crystal & space group & method & energy of mixing from GaSb and AlSb in the F-43m structure [meV/atom] \\
\hline
GaAlSb$_2$ & P-4m2 & DFT-LDA & 4.452 \\